DFT results

Sb2SeTe2, two-dimensional crystal; PBEsol; mean 2D Young's modulus 58.32 N/m
gallium telluride, two-dimensional crystal; PBE; mean 2D Young's modulus 52.84 N/m